Relaxed structures from a DFT study of B on Ga's site next to Li on Ga's site in GaN (P63mc)

They can include metastable forms, forms that only their symmetry keeps from distorting, and reference structures, such as a clean host or a free molecule. Many lattices were held, and may come from another functional. Learned potentials proposed many of the starting structures, and made any amorphous part.

A supercell with the defect (1 B, 76 Ga, 1 Li and 78 N atoms, charge -2), relaxed in r2SCAN:
156
Lattice="11.1438 -2.7574 5.1846 -1.592 -8.2721 10.3692 6.3679 -5.5148 -10.3692" pbc="T T T"
N 7.947 -6.434 -8.413
Ga 6.359 -7.362 -7.767
N 6.365 -7.371 -5.801
N 9.546 -7.352 -5.819
N 12.726 -7.356 -5.817
N 4.779 -4.59 -5.849
Ga 9.537 -9.191 -5.177
Ga 4.775 -6.425 -5.191
Ga 7.953 -6.437 -5.184
Ga 11.148 -6.436 -5.188
Ga 6.32 -9.213 -5.125
N 9.503 -9.196 -3.222
N 12.722 -9.198 -3.222
N 15.913 -9.211 -3.213
N 7.933 -6.458 -3.229
N 4.774 -6.414 -3.237
N 11.131 -6.438 -3.23
N 3.182 -3.653 -3.239
N 6.368 -3.675 -3.245
N 6.173 -9.269 -3.145
B 4.814 -10.138 -2.622
Ga 7.88 -10.119 -2.595
Ga 11.119 -10.112 -2.591
Ga 14.324 -10.122 -2.58
Ga 6.325 -7.388 -2.59
Ga 9.537 -7.355 -2.588
Ga 12.732 -7.353 -2.591
Ga 15.928 -7.346 -2.647
Ga 4.771 -4.581 -2.595
Ga 7.952 -4.604 -2.592
N 4.795 -10.102 -0.91
N 6.38 -12.858 -0.638
N 7.964 -10.111 -0.643
N 11.144 -10.112 -0.637
N 14.332 -10.131 -0.615
N 3.193 -7.354 -0.64
N 12.738 -7.361 -0.633
N 6.368 -7.344 -0.639
N 9.554 -7.348 -0.636
N 4.774 -4.588 -0.64
N 7.961 -4.59 -0.65
N 11.151 -4.596 -0.649
N 3.181 -1.831 -0.638
Ga 4.744 -11.928 -0.111
Ga 6.335 -9.211 -0.075
Ga 7.967 -11.952 -0.003
Ga 11.172 -11.956 0.017
Ga 9.551 -9.19 -0.002
Ga 12.744 -9.202 0.007
Ga 4.777 -6.427 -0.002
Ga 7.959 -6.423 0.005
Ga 11.149 -6.426 0.009
Ga 14.331 -6.425 -0.016
Ga 3.181 -3.67 0.003
Ga 6.376 -3.672 0.007
Ga 9.559 -3.665 0.05
Ga 1.58 -0.905 -0.008
Ga 14.378 -11.977 0.058
N 4.793 -11.925 1.911
N 3.201 -9.201 1.903
N 6.358 -9.201 1.902
N 9.563 -3.731 1.937
N 9.535 -14.712 1.959
N 14.574 -12.073 2.035
N 7.988 -11.952 1.953
N 11.208 -11.944 1.967
N 9.564 -9.191 1.952
N 12.781 -9.234 1.961
N 11.174 -6.453 1.959
N 1.585 -6.437 1.962
N 4.77 -6.431 1.952
N 7.952 -6.443 1.956
N 3.174 -3.679 1.961
N 6.361 -3.681 1.956
Ga 6.37 -12.856 2.567
Ga 9.598 -12.872 2.586
Ga 12.843 -12.935 2.588
Ga 14.386 -10.183 2.592
Ga 4.781 -10.114 2.579
Ga 7.959 -10.107 2.567
Ga 11.163 -10.118 2.592
Ga 3.182 -7.365 2.573
Ga 6.366 -7.362 2.571
Ga 12.757 -7.375 2.588
Ga 9.559 -7.341 2.582
Ga 1.581 -4.595 2.61
Ga 4.779 -4.589 2.595
Ga 7.997 -4.561 2.582
Ga 11.116 -4.569 2.586
Ga 3.177 -1.831 2.592
Ga 6.404 -1.823 2.586
N 6.37 -12.869 4.535
N 9.561 -12.865 4.545
N 12.747 -12.87 4.546
N 1.589 -10.094 4.538
N 4.778 -10.104 4.539
N 7.957 -10.109 4.528
N 11.148 -10.108 4.546
N 3.179 -7.353 4.533
N 6.364 -7.36 4.532
N 9.554 -7.355 4.54
N 12.744 -7.362 4.545
N 7.955 -4.597 4.547
N 11.147 -4.602 4.549
N 14.326 -15.629 4.622
N 1.569 -4.588 4.571
N 4.765 -4.596 4.554
Ga 14.372 -11.98 5.102
Ga 12.764 -14.73 5.159
Ga 11.165 -11.953 5.178
Ga 4.776 -11.949 5.171
Ga 7.965 -11.949 5.176
Ga 3.182 -9.187 5.184
Ga 6.373 -9.19 5.189
Ga 9.552 -9.194 5.178
Ga 12.742 -9.199 5.187
Ga 1.582 -6.437 5.195
Ga 4.775 -6.439 5.181
Ga 7.958 -6.427 5.17
Ga 11.149 -6.431 5.176
Ga 6.372 -3.676 5.184
Ga 9.554 -3.644 5.167
N 12.718 -14.7 7.146
N 7.953 -11.949 7.133
N 11.142 -11.939 7.137
N 3.183 -9.187 7.136
N 6.373 -9.191 7.143
N 9.545 -9.195 7.126
N 1.611 -6.434 7.142
N 4.783 -6.438 7.138
N 7.957 -6.437 7.123
N 11.146 -6.439 7.13
Ga 9.55 -12.867 7.777
Ga 12.74 -12.864 7.756
Ga 1.565 -10.073 7.774
Ga 4.776 -10.11 7.778
Ga 7.967 -10.109 7.811
Ga 11.126 -10.103 7.8
Ga 6.379 -7.35 7.794
Ga 9.549 -7.354 7.763
Ga 3.186 -7.348 7.786
Ga -0.07 -7.244 7.775
N 4.777 -10.112 9.719
N 3.203 -7.352 9.739
N 6.4 -7.343 9.743
N 9.556 -7.344 9.688
N 7.985 -10.094 9.757
N 11.117 -10.086 9.755
Ga 11.13 -11.927 10.377
Ga 3.191 -9.195 10.379
Ga 6.375 -9.197 10.42
Ga 9.537 -9.123 10.489
N 11.121 -11.883 12.33
N 6.306 -9.168 12.3
N 9.643 -8.833 12.399
Li 7.976 -10.054 12.967
